DFT-LDA gives rhombohedral GaGeSb [R3̄m, no. 166] a frequency of the lowest Γ-point optical mode (negative values denote imaginary frequencies) of 42.80 cm-1.
HSE06 hybrid DFT predicts that MnAl [P4/mmm] (at 10 GPa) (remark: doubtful) has a frequency of the lowest Γ-point optical mode (negative values denote imaginary frequencies) of 324.0 cm-1.
rVV10 predicts that monoclinic bismuth selenide chloride [P2₁/m, no. 11] has a frequency of the lowest Γ-point optical mode (negative values denote imaginary frequencies) of 37.03 cm-1.
DFT (PBEsol) predicts that tetragonal In₂CuAuTe₄ [I4̄, no. 82] has a frequency of the lowest Γ-point optical mode (negative values denote imaginary frequencies) of 32.91 cm-1.
r2SCAN meta-GGA gives MgZn5CdSe7 [Cm] a frequency of the lowest Γ-point optical mode (negative values denote imaginary frequencies) of 34.75 cm-1.
GAM predicts that TaNbAs4 [Cm] has a frequency of the lowest Γ-point optical mode (negative values denote imaginary frequencies) of 115.3 cm-1.
r2SCAN meta-GGA gives orthorhombic Mn₆Ta₃ZrHf₂ [Cmmm, no. 65] a frequency of the lowest Γ-point optical mode (negative values denote imaginary frequencies) of 89.25 cm-1.
r2SCAN meta-GGA gives trigonal Rh₉Ta₂Zr [P3̄m1, no. 164] ([112̄0] axis strained uniaxially by -1%) a frequency of the lowest Γ-point optical mode (negative values denote imaginary frequencies) of 97.41 cm-1.
PET-OMAD-S+D3(BJ) (machine-learned potential) gives monoclinic SnBrI₃ [P2₁, no. 4] a frequency of the lowest Γ-point optical mode (negative values denote imaginary frequencies) of 19.73 cm-1.
DFT (PBEsol) predicts that rhombohedral K₅H₄F [R3̄m, no. 166] has a frequency of the lowest Γ-point optical mode (negative values denote imaginary frequencies) of 50.51 cm-1, a mean clamped-ion dielectric constant of 2.664, a direction-averaged n(0) of 1.632 and an optical anisotropy Δn (ne − no) of -0.013.
r2SCAN+D3(BJ) gives ZrSn2S4Se2 [P3m1] (at 2 GPa) a frequency of the lowest Γ-point optical mode (negative values denote imaginary frequencies) of 28.31 cm-1.
r2SCAN meta-GGA gives monoclinic PtTa₅ [C2/m, no. 12] (biaxially strained by +1.5% in the (100) plane) a frequency of the lowest Γ-point optical mode (negative values denote imaginary frequencies) of 95.16 cm-1.
DFT (PBEsol) predicts that hexagonal InCaAsO [P6₃mc, no. 186] has a frequency of the lowest Γ-point optical mode (negative values denote imaginary frequencies) of 48.18 cm-1.
PET-OMAD-S (machine-learned potential) gives monoclinic Ba₂SrBr₅Cl [Cm, no. 8] a frequency of the lowest Γ-point optical mode (negative values denote imaginary frequencies) of 46.32 cm-1.
r2SCAN meta-GGA gives trigonal ZnHgMg₄Te₆ [P3m1, no. 156] a frequency of the lowest Γ-point optical mode (negative values denote imaginary frequencies) of 18.26 cm-1.
rev-vdW-DF2 predicts that monoclinic CaSrI₄ [P2/m, no. 10] (biaxially strained by +1% in the (100) plane) has a frequency of the lowest Γ-point optical mode (negative values denote imaginary frequencies) of 35.19 cm-1.